Crystal  Case  Theory  Remark  Log10 of the uptake rate on W(110) over that on Si3N4 (150 °C)  Log10 of the uptake rate on W(110) over that on Si3N4 (250 °C)  Log10 of the uptake rate on W(110) over that on Si3N4 (350 °C)
bare W(110) versus amorphous Si₃N₄ with 4.3 NH₂ and 4.3 NH per nm²  initial uptake of Hf(NO3)4 after the inhibitor aniline (100 Pa; a full layer wherever it stays), precursor at 10 Pa  transition-state theory on optB88-vdW//r2SCAN+rVV10 (no better than guessing on published processes)  r2SCAN+rVV10 missed its lab check on sticking probabilities; first steps on ideal surfaces, not a film's selectivity; one patch of a glass that a learned potential made; the slab has a lower form; this approach missed its lab check on selectivity; uptake on Si3N4 may be too high; uptake on W(110) is rough  0.0  0.5  1.4